RPBE predicts that Zn diffusion along the Σ9 (221)[1-10] STGB in fcc Al (remark: the same calculation in r2SCAN missed its lab check) has a segregation energy from its most stable site in bulk Al (negative if bound) of -0.12 eV.